Computed values

intermetallic ScCu4Zn2 in No. 139; DFT (r2SCAN); number of 3d electrons per scandium atom in filled states 2.0; centre of gravity of the occupied Sc 3d states with respect to the Fermi energy -2.11 eV; number of 3d electrons per copper atom in filled states 9.8; centre of gravity of the occupied Cu 3d states with respect to the Fermi energy -3.26 eV; number of 3d electrons per zinc atom in filled states 10; centre of gravity of the occupied Zn 3d states with respect to the Fermi energy -7.61 eV
B1 F3 Gd2 O3 in No. 14; DFT (r2SCAN); CB1–CB2 separation within the CBM spin channel 0.00 eV; hole effective mass mp* 7.7 m_e; m*_DOS,h 8.0 m_e; valence-band effective DOS at 300 K 5.7e+20 per cm³; splitting between the top valence band and the next same-spin band 0.02 eV
intermetallic Ni2Pt in No. 63; hybrid DFT (HSE06); computed bandgap energy 0.00 eV
intermetallic YMg9Cu2 in No. 141; DFT (r2SCAN); imaginary part of the dielectric constant due to interband transitions at 3 eV 8.4; imaginary part of the dielectric constant due to interband transitions at 5 eV 2.0
Ge3 S1 Te4 Y8 in No. 166; r²SCAN+rVV10; atomic volume 26.7 A^3/atom
intermetallic EuCu5In in No. 166; DFT (r2SCAN); largest sphere-integrated spin magnetic moment 6.74 Bohr magnetons
SnS in P4/m; r²SCAN+rVV10; basal-plane hole effective mass 2.5 m_e; hole effective mass along c 1.6 m_e [measured: SnS (orthorhombic, Pnma): hole mass 0.2 m_e (single crystal, in the basal plane, infrared free-carrier reflection), hole mass 0.95 m_e (density-of-states)]
Sc2HfCo9 in R-3m; DFT (r2SCAN); number of 3d electrons per scandium atom in filled states 2.0; centre of gravity of the occupied Sc 3d states with respect to the Fermi energy -2.31 eV; number of 5d electrons per hafnium atom in filled states 3.1; centre of gravity of the occupied Hf 5d states with respect to the Fermi energy -2.80 eV; number of 3d electrons per cobalt atom in filled states 7.8; centre of gravity of the occupied Co 3d states with respect to the Fermi energy -2.72 eV
Mg5Zn2In in I4/mcm; DFT (r2SCAN); imaginary part of the dielectric constant due to interband transitions at 0.5 eV 174; imaginary part of the dielectric constant due to interband transitions at 0.75 eV 104; imaginary part of the dielectric constant due to interband transitions at 1 eV 70; imaginary part of the dielectric constant due to interband transitions at 1.25 eV 43; imaginary part of the dielectric constant due to interband transitions at 1.5 eV 33; imaginary part of the dielectric constant due to interband transitions at 2 eV 17
K4Ce3VO8 in R-3m; r²SCAN+U; electronic density of states at the Fermi level N(EF) 0.67 per eV per atom
Ti2VO6 in P42/mnm; r²SCAN+U; me* (DOS) 9.1 m_e; effective density of states for electrons at T = 300 K 6.9e+20 per cm³; CB1–CB2 separation within the CBM spin channel 0.00 eV; hole effective mass mp* 9.9 m_e; m*_DOS,h 11 m_e; valence-band effective DOS at 300 K 9.6e+20 per cm³
palladium arsenide Pd5As in No. 12; DFT (r2SCAN); minimum Pd–As interatomic distance 2.46 angstrom
CsGeI2Br in Cm; r²SCAN+rVV10 shifted to the HSE06 gap; long-wavelength refractive index 2.55; electronic contribution to the dielectric constant 6.52; refractive index at 589 nm 3.05; optical birefringence (λ → ∞) 0.510; birefringence (λ = 589 nm) 0.961; photon energy hν at the 1 per micron onset of direct absorption 1.21 eV
manganese gallium silicide MnGaSi in No. 139; DFT (r2SCAN); total magnetic moment per atom 0.00 Bohr magnetons per atom
LaAsSe in P21/m; r²SCAN+rVV10; imaginary part of the dielectric constant due to interband transitions at 0.5 eV 9.8; imaginary part of the dielectric constant due to interband transitions at 0.75 eV 8.1; imaginary part of the dielectric constant due to interband transitions at 1 eV 7.0; imaginary part of the dielectric constant due to interband transitions at 1.25 eV 7.4; imaginary part of the dielectric constant due to interband transitions at 1.5 eV 7.7; imaginary part of the dielectric constant due to interband transitions at 2 eV 7.7
thallium cadmium cobalt fluoride Tl2CdCoF6 in No. 10; r²SCAN+U; total magnetic moment per atom 0.00 Bohr magnetons per atom